First-principles data

Compound; Space group; System; Method; Result
Sr2Cu3Al6; P-62m; (10-10) surface, 13.4 Å film; rev-vdW-DF2; electronic DOS in a window of about ±0.2 eV centered on the Fermi energy 0.379 states/eV per atom
CaCo2In9; P6/mmm; Fe substituting for Co, 1 in 6; GGA-PBEsol; substitutional energy 0.4 eV